GaAlP₂ (No. 160), Cr substituting for Ga (Cr(Ga)) | r²SCAN with HSE06 band edges | transition level above valence band (+1/0): 0.60 eV | transition level below conduction band (+1/0): 1.66 eV | transition level above valence band (0/-1): 1.42 eV | transition level below conduction band (0/-1): 0.85 eV | transition level above valence band (-1/-2): 2.16 eV | transition level below conduction band (-1/-2): 0.10 eV
HfI4 (C2/c), Sc on Hf's site, in the growth that favours it most | r²SCAN+rVV10 with HSE06 band edges (remark: further charges may be stable) | formation energy with Fermi level in mid gap: 1.14 eV
tetragonal Er₂Ge₂O₇, O vacancy defect (Vac(O)), 8b site (0.03, 0.08, 0.87), under growth conditions most favorable to the defect | r²SCAN with HSE06 band edges (remark: further charges may be stable) | formation energy with Fermi level in mid gap: 0.96 eV
wurtzite AlN, pair made of a N vacancy defect and a H interstitial defect (Vac(N)–Hᵢ) | r2SCAN meta-GGA (remark: the atom fills the vacancy) | binding energy (positive if they attract) (v_N(+1) + H_i(+1) → v_N–H_i(+2)): 1.50 eV
Sr₃YCoO₆ (No. 167), (11-20) face, 2 Sr termination above 2 O, from the bulk band edges | HSE06 hybrid DFT | electron affinity: -0.09 eV
4H-SiC (No. 186), Cr substituting for Si (Cr(Si)), Wyckoff site 2b, x = 1/3, y = 2/3, z = 0.25 | r²SCAN with HSE06 band edges | zero phonon line (electron capture at charge +1): 2.64 eV | relaxation energy (electron capture at charge +1): 0.34 eV | mean phonon energy (electron capture at charge +1): 95 meV | lower bound on the Huang Rhys factor (electron capture at charge +1): 3.5 | classical barrier to nonradiative capture (electron capture at charge +1): 3.92 eV | emission peak if radiative (electron capture at charge +1): 2.30 eV
chalcopyrite CdGeAs2 (I-42d), interstitial Ge, in the growth that favours it most | r²SCAN+rVV10 with HSE06 band edges (remark: further charges may be stable) | formation energy with Fermi level in mid gap: 2.54 eV
Nb3Si1.5B0.5 (P4/mbm), random alloy | r2SCAN meta-GGA | formation energy: -0.67 eV/atom
AuAsO₄ (No. 15), Cl substituting for O (Cl(O)), at (0.02, 0.23, 0.07), Wyckoff 8f, μ_i from equilibrium with the crystal's decomposition phases | r²SCAN with HSE06 band edges (remark: further charges may be stable) | formation energy with Fermi level in mid gap: 2.21 eV
Y₂AlSi₂ (No. 71), (011) face, a half layer of Al termination above YSi | r2SCAN meta-GGA | outer atoms move out from slab middle (Al): -0.33 Å
Ru₀.₇₃₃Sc₀.₂₆₇Al (No. 221), randomly substituted solid solution | r2SCAN meta-GGA | mean nearest neighbour distances (Ru–Al): 2.63 Å | mean nearest neighbour distances (Sc–Al): 2.81 Å
HgP₂ (No. 194), (0001) face, P termination above P, from the bulk band edges | r²SCAN+rVV10 | ionization energy: 5.06 eV